First-principles data

compound; space group; method; result
TlRe3Se4Cl2; P-1; r²SCAN+rVV10; "mean phonon frequency (Tl) 37 cm-1; mean phonon frequency (Re) 200 cm-1; mean phonon frequency (Se) 181 cm-1; mean phonon frequency (Cl) 180 cm-1"
CaLa2Te4; P2/m; r²SCAN+rVV10; "mean phonon frequency (Ca) 153 cm-1; mean phonon frequency (La) 102 cm-1; mean phonon frequency (Te) 91 cm-1"
CoPtIrO6; P-31c; r²SCAN+U; "mean phonon frequency (Co) 179 cm-1; mean phonon frequency (Pt) 192 cm-1; mean phonon frequency (Ir) 192 cm-1; mean phonon frequency (O) 476 cm-1"
CsCl-type LaMg; -; r²SCAN; "mean phonon frequency (La) 76 cm-1; mean phonon frequency (Mg) 175 cm-1"
BiSbSe3; #62; r²SCAN+rVV10; "mean phonon frequency (Bi) 75 cm-1; mean phonon frequency (Sb) 98 cm-1; mean phonon frequency (Se) 123 cm-1"
Zn(HSO4)2; P21/c; r²SCAN; "mean phonon frequency (Zn) 161 cm-1; mean phonon frequency (H) 1618 cm-1; mean phonon frequency (S) 685 cm-1; mean phonon frequency (O) 513 cm-1"
Lu2GeO5; Pnma; r²SCAN; "mean phonon frequency (Lu) 135 cm-1; mean phonon frequency (Ge) 300 cm-1; mean phonon frequency (O) 458 cm-1"
CuZnGaSe3; Cm; r²SCAN; "mean phonon frequency (Cu) 121 cm-1; mean phonon frequency (Zn) 145 cm-1; mean phonon frequency (Ga) 173 cm-1; mean phonon frequency (Se) 162 cm-1"